{"formula": "Ir2 Zr1", "sg": "I4₁/amd", "case": "(001) surface, film thickness 18.5 Å", "xc": "DFT (PBEsol)", "WF [eV]": 4.7}
{"formula": "ordered Hf₀.₆Ti₀.₄S₂", "sg": "C2/m", "case": "two-dimensional structure, thickness of 2 layers", "xc": "r²SCAN+D3(BJ)", "electron affinity [eV]": 5.7}